DFT results

compound	space group	method	result
Ti2ZrN	No. 65	r2SCAN	orientationally averaged coefficient of linear thermal expansion αL at 300 K from fully quasiharmonic r²SCAN calculations 6.0 ppm/K; proportion of the positive part of the thermal expansion coefficient α at 300 K cancelled by phonons with Grüneisen parameter γ < 0, from the r2SCAN functional 0.00 %
Ni4YGe2	No. 136	r2SCAN	orientationally averaged coefficient of linear thermal expansion αL at 300 K from fully quasiharmonic r²SCAN calculations 12.5 ppm/K; proportion of the positive part of the thermal expansion coefficient α at 300 K cancelled by phonons with Grüneisen parameter γ < 0, from the r2SCAN functional 0.00 %
WBi6O12	No. 148	r2SCAN+rVV10	orientationally averaged coefficient of linear thermal expansion αL at 300 K from fully quasiharmonic r²SCAN calculations 9.3 ppm/K; proportion of the positive part of the thermal expansion coefficient α at 300 K cancelled by phonons with Grüneisen parameter γ < 0, from the r2SCAN functional 2 %; min. directional CLTE (r2SCAN, 300 K) 6.2 ppm/K; largest principal thermal expansion coefficient at 300 K calculated with r2SCAN 13.1 ppm/K
Nb25Ba4O40	No. 10	r2SCAN	orientationally averaged coefficient of linear thermal expansion αL at 300 K from fully quasiharmonic r²SCAN calculations 7.1 ppm/K; proportion of the positive part of the thermal expansion coefficient α at 300 K cancelled by phonons with Grüneisen parameter γ < 0, from the r2SCAN functional 0.00 %
Ta2ZrC3	No. 164	r2SCAN	orientationally averaged coefficient of linear thermal expansion αL at 300 K from fully quasiharmonic r²SCAN calculations 6.0 ppm/K; proportion of the positive part of the thermal expansion coefficient α at 300 K cancelled by phonons with Grüneisen parameter γ < 0, from the r2SCAN functional 0.00 %
RhMo3Ta4	No. 47	r2SCAN	orientationally averaged coefficient of linear thermal expansion αL at 300 K from fully quasiharmonic r²SCAN calculations 5.8 ppm/K; proportion of the positive part of the thermal expansion coefficient α at 300 K cancelled by phonons with Grüneisen parameter γ < 0, from the r2SCAN functional 0.00 %
CsCl-type RuTi	-	r2SCAN	orientationally averaged coefficient of linear thermal expansion αL at 300 K from fully quasiharmonic r²SCAN calculations 6.5 ppm/K; proportion of the positive part of the thermal expansion coefficient α at 300 K cancelled by phonons with Grüneisen parameter γ < 0, from the r2SCAN functional 0.00 %